Compound & System & Functional & ⁶⁹Ga quadrupole coupling constant [MHz] & Asymmetry parameter η & net spin within the atom's Voronoi cell [electrons] & s-projected spin magnetization within the atom's PAW sphere [electrons] & net p-electron spin within the atom's projector augmented-wave sphere [electrons] & d-orbital spin population in the atom's PAW sphere [electrons] \\
\hline
wurtzite gallium(III) nitride & pair made of Ga-site Mn and Be in an interstitial position, charge +1, spin 5/2, about Cs symmetry, nucleus: Ga with 4 N at 1.91 to 2.00 Å and 1 Be at 2.61 Å, 3.49 Å from the atom with the most spin, mean of 2 alike & hybrid DFT (HSE06) & 21.4 & 0.46 & 0.006 & 0.002 & 0.003 & 0.001 \\